Crystal	Symmetry	Theory	Result
La<sub>3</sub>MoO<sub>6</sub>	R-3	r2SCAN+U	Bader partial charge averaged over La sites 2.11 e; Bader partial charge averaged over Mo sites 1.92 e; Bader partial charge averaged over O sites -1.37 e
BaPtZn2	Cmcm	r2SCAN meta-GGA	Bader partial charge averaged over Ba sites 1.21 e; Bader partial charge averaged over Pt sites -1.32 e; Bader partial charge averaged over Zn sites 0.06 e
hexagonal YH<sub>3</sub>	P6<sub>3</sub>cm	r2SCAN meta-GGA	Bader partial charge averaged over Y sites 1.97 e; Bader partial charge averaged over H sites -0.66 e
Cu<sub>7</sub>Se<sub>2</sub>S<sub>2</sub>	Cmmm	r2SCAN meta-GGA	Bader partial charge averaged over Cu sites 0.46 e; Bader partial charge averaged over Se sites -0.70 e; Bader partial charge averaged over S sites -0.90 e
TaMoSi	P-62m	r2SCAN meta-GGA	Bader partial charge averaged over Ta sites 1.09 e; Bader partial charge averaged over Mo sites -0.11 e; Bader partial charge averaged over Si sites -0.99 e
SrPdTl<sub>2</sub>	Cmcm	r2SCAN meta-GGA	Bader partial charge averaged over Sr sites 1.38 e; Bader partial charge averaged over Pd sites -0.75 e; Bader partial charge averaged over Tl sites -0.31 e
Ir<sub>2</sub>ZrSn	P6<sub>3</sub>/mmc	r2SCAN meta-GGA	Bader partial charge averaged over Ir sites -1.27 e; Bader partial charge averaged over Zr sites 1.82 e; Bader partial charge averaged over Sn sites 0.71 e
AgIrS<sub>2</sub>	R-3m	r2SCAN meta-GGA	Bader partial charge averaged over Ag sites 0.30 e; Bader partial charge averaged over Ir sites 0.62 e; Bader partial charge averaged over S sites -0.46 e
Sc4Pd7Ge6	Im-3m	r2SCAN meta-GGA	Bader partial charge averaged over Sc sites 1.64 e; Bader partial charge averaged over Pd sites -0.73 e; Bader partial charge averaged over Ge sites -0.24 e
Cu2AsTe4	P-42m	r2SCAN+rVV10	Bader partial charge averaged over Cu sites 0.18 e; Bader partial charge averaged over As sites 0.04 e; Bader partial charge averaged over Te sites -0.10 e
NiPd<sub>2</sub>Pt<sub>9</sub>	P4/mmm	r2SCAN meta-GGA	Bader partial charge averaged over Ni sites 0.58 e; Bader partial charge averaged over Pd sites 0.18 e; Bader partial charge averaged over Pt sites -0.10 e
Zr<sub>4</sub>Fe<sub>2</sub>Al<sub>5</sub>	P2/m	r2SCAN meta-GGA	Bader partial charge averaged over Zr sites 1.20 e; Bader partial charge averaged over Fe sites -1.30 e; Bader partial charge averaged over Al sites -0.44 e
Sr<sub>4</sub>P<sub>2</sub>O	Cmce	r2SCAN+rVV10	Bader partial charge averaged over Sr sites 1.43 e; Bader partial charge averaged over P sites -2.09 e; Bader partial charge averaged over O sites -1.53 e
TaNb<sub>4</sub>V	P-3m1	r2SCAN meta-GGA	Bader partial charge averaged over Ta sites -0.20 e; Bader partial charge averaged over Nb sites -0.02 e; Bader partial charge averaged over V sites 0.30 e
Ti<sub>5</sub>Nb<sub>3</sub>	Pmm2	r2SCAN meta-GGA	Bader partial charge averaged over Ti sites 0.45 e; Bader partial charge averaged over Nb sites -0.76 e
Na<sub>3</sub>ScSb<sub>2</sub>Se<sub>6</sub>	C2/m	r2SCAN+rVV10	Bader partial charge averaged over Na sites 0.85 e; Bader partial charge averaged over Sc sites 1.81 e; Bader partial charge averaged over Sb sites 1.09 e; Bader partial charge averaged over Se sites -1.09 e